DFT results

| Compound | Symmetry | Case | Theory | Remark | Result | experiment |
|---|---|---|---|---|---|---|
| La2SiC | I-42d | - | DFT (r2SCAN) | - | bulk modulus B0 63 GPa | - |
| CsReSiN4 | P-3m1 | - | r2SCAN+rVV10 | - | bulk modulus B0 58 GPa | - |
| SrAgCuSiTe4 | I-4 | (101) surface | DFT (r2SCAN) | perhaps lowered by a distortion | specific surface energy 0.30 J m⁻² | - |
| tetragonal Mo2N | - | - | DFT (r2SCAN) | - | bulk modulus B0 319 GPa | Mo2N (phase not stated): bulk modulus 301 GPa |
| Cu2HgGeTe2S2 | Fmm2 | H_i | the study of a defect (r2SCAN, against HSE06's band edges) | - | energy of formation of the defect with the Fermi energy at the gap centre, in the growth limit that favours it 1.00 eV | - |
| YMn2B2C | I4/mmm | (110) surface | DFT (r2SCAN) | - | work function φ 3.74 eV | - |
| CsAlSi | P4/nmm | - | DFT (r2SCAN) | - | net magnetic moment μ 0.00 μ_B/atom | - |
| Li14Zn12N13 | R3 | - | DFT (r2SCAN) | - | net magnetic moment μ 0.00 μ_B/atom | - |
| TiMnCoNiSb2 | R3m | (01-12) surface | DFT (r2SCAN) | - | specific surface energy 1.57 J m⁻² | - |
| NaHfTaV2Ge2O | P4/nmm | - | DFT (r2SCAN) | - | net magnetic moment μ 0.00 μ_B/atom | - |
| Ba3NiScGeO4 | P4/nmm | - | r2SCAN+rVV10 | - | bulk modulus B0 86 GPa | - |
| Sc2TaS6 (11-23) surface | P-31m | - | r2SCAN+D4 | - | work function φ 6.40 eV | - |